Computed values

At the r2SCAN+rVV10 level, the (210) surface of Hf2Sb3Te (Pnnm) shows a workfunction of 4.30 eV.